Calculated properties

Pb₃SSe₅Sn₃ (P3m1, #156) / PET-OMat-S (machine-learned potential) / volume per atom: 28.4 Å³/atom
Mg2ScSbO6 (R3) / r2SCAN / a-axis length: 5.204 Å / lattice parameter c: 14.04 Å / volumetric mass density: 4.711 g/cc / mean NN distance: 2.007 Å